First-principles data

## BaPd3Ge (Imma), Si_Ge, 1 of 6 replaced
DFT (r2SCAN) results
substitution energy: -0.30 eV

## TaWMo3 (I4mm), Nb_W, 1 of 5 replaced
MS0 results
remark: doubtful: it includes the strain energy of another functional's geometry
substitution energy: -0.31 eV

## La2Rh3PdSn2 (P3m1), Al_Sn (next to 3 Pd and 3 Rh), 1 of 8 replaced
DFT (r2SCAN) results
substitution energy: -0.14 eV

## FePt5 (P-62m), Mn_Fe, 1 of 6 replaced
DFT-PBEsol results
substitution energy: -0.29 eV

## Ti4Mo3Al9 (P4/mmm), Mg_Ti (site 2 of 3), 1 of 8 replaced
MACE-MPA-0 (machine-learned potential) results
substitution energy: 0.71 eV

## TaW2SnS8, Cl_S (next to 3 W) in a sheet, 1 of 32 replaced
r²SCAN+SOC results
remark: doubtful: it includes the strain energy of another functional's geometry
substitution energy: 0.20 eV

## orthorhombic SiS2 (Ibam), Ru substituting for Si, 1 in 16
DFT (r2SCAN) results
remark: doubtful: it includes the strain energy of another functional's geometry
substitution energy: 2.86 eV

## MnNi3S4 (P-43m), Sb_Mn, 1 of 4 replaced
PET-OMat-S (machine-learned potential) results
substitution energy: 4.50 eV

## Mg2Sn2PAs3 (C2), Te_P, 1 of 4 replaced
hybrid DFT (HSE06) results
remark: doubtful: it includes the strain energy of another functional's geometry
substitution energy: 0.74 eV

## Ti3Sb (I4/mmm), Si_Sb, 1 of 9 replaced
DFT-PBEsol results
substitution energy: -0.37 eV

## YCo3O6 (C2/m), Ir_Co (site 1 of 2), 1 of 9 replaced
r²SCAN+rVV10 results
substitution energy: 2.50 eV

## BaMg2AuAg (I4mm), Y_Ba, 1 of 5 replaced
DFT (r2SCAN) results
substitution energy: 0.28 eV